crystal & functional & energy from the start [eV] \\
\hline
Si: silicon with 3 B added and 4 Si removed, in charge state −2, structure 44e415 & DFT-r2SCAN & -2.83 \\